Computed values

[r2SCAN+D3(BJ)] CIN (R3m), at 1 GPa: volume = 23.3 Å³/atom
[DFT-PBEsol] Al₂N₂Ti₃V (P3̄m1): formation energy = -1.21 eV/atom
[PET-MAD-S 1.6+D3(BJ) (machine-learned potential)] FInTe (P1̄): lowest optical phonon at the zone centre (negative if imaginary) = 54.38 cm⁻¹
[hybrid DFT (HSE06)] Co₂CuPd₂ (I4mm): net magnetic moment = 0.85 μB/atom
[hybrid DFT (HSE06)] GeMg₂O₄ (I4/mmm): computed band gap = 4.36 eV; vs expt.: GeMg2O4 (spinel, Fd-3m): optical gap = 5.1 eV (film, spectroscopic ellipsometry)
[PET-OMat-S (machine-learned potential)] AgBiZn (C2/m) (remark: without LO-TO splitting): highest zone-center phonon frequency = 150 cm-1
[DFT (r2SCAN)] AlBa₃FO₄ (I4/mcm) (remark: doubtful): hole mass (harmonic mean over directions) = 1.900 m_e
[r2SCAN+rVV10] CrCsH₆MgRb (P3m1), spins alternating (10-11) planes: largest spin moment on one atom = 1.586 μB, energy relative to the ferromagnetic start = -1.45 meV per Cr atom
[PBEsol+DMFT] ScMn2B6 (Immm), on the lattice of YMn2B6: largest lasting moment of a d shell in the paramagnet = 0.692 μB, largest instantaneous moment of a d shell = 2.008 μB, mass enhancement of the quasiparticles = 1.813
[DFT (r2SCAN)] Co₂CuFeGe₈La₄ (Cm), at 2.5 GPa: density of states within about 0.4 eV of the Fermi level = 0.500 states/eV per atom
[MS-PBEl] zincblende MnTe: largest spin moment on one atom = 4.451 μB; vs expt.: MnTe (NiAs type, P63/mmc): ordered moment = 5 μB (for Mn)
[EAM (force field)] Co₇Pt (Fm3̄m), +2% biaxial strain in the (001) plane: energy relative to the unstrained cell = 3.091 meV/atom, mean in-plane stress, positive in tension = 1.983 GPa